1. CoGaV<sub>3</sub>Se<sub>8</sub> (space group R3m): DFT-r2SCAN root mean square atomic displacement (Co, ∥ c, 298 K) 0.087 angstrom, 298 K rms displacement ⟨u_⊥c²⟩^(1/2) of cobalt atoms 0.093 angstrom, root mean square atomic displacement (Ga, ∥ c, 298 K) 0.088 angstrom, 298 K rms displacement ⟨u_⊥c²⟩^(1/2) of gallium atoms 0.083 angstrom, root mean square atomic displacement (V, ∥ c, 298 K) 0.084 angstrom, 298 K rms displacement ⟨u_⊥c²⟩^(1/2) of vanadium atoms 0.082 angstrom